Calculated properties

crystal & space group & method & E_f [eV per atom] \\
\hline
rock-salt lutetium monotelluride & - & r2SCAN+D4 & -1.29 \\
monoclinic Ni1 Pd1 Si4 Ti2 & Pm, no. 6 & PBEsol & -0.51 \\